Computed values

Al$_2$Zn$_2$S$_5$ in C2, No. 5 | HSE06 | theoretical band gap: 4.0 eV